DFT results

Formula & Case & Theory & Remark & Reaction energy of ligand uptake [eV] \\
\hline
5-coordinate surface site on α-AlF3(01-12) & reaction Al* + F* + SiBr4(g) → AlBr* + SiFBr3(g) at a top Al atom (originally bonded to 5 F), periodic surface cell, 1.92 nm² in area & HSE06-D3(BJ)//r2SCAN+rVV10 & not checked against measurements; a state may be metastable & 0.55 \\
amorphous HfO2 (6.7 F nm⁻²) & reaction HfI2* + F* + SiI4(g) → HfI3* + SiFI3(g) at a top Hf atom (originally bonded to 5 F and 1 O), periodic surface cell, 1.19 nm² in area & ωB97M-V//r2SCAN+rVV10 & not checked against measurements; a state may be metastable; one patch of a glass that a learned potential made; the surface is metastable, as it has a lower form & -0.07 \\
amorphous Al2O3 with 7.2 F per nm² & reaction Al(NMe2)2* + F* + HNMe2(g) → Al(NMe2)3* + HF(g) at a top Al atom (originally bonded to 2 O and 2 F), 1.11 nm² cell & RPBE//r2SCAN+rVV10 & not checked against measurements; a state may be metastable; one patch of a glass that a learned potential made; the surface is metastable, as it has a lower form & 1.95 \\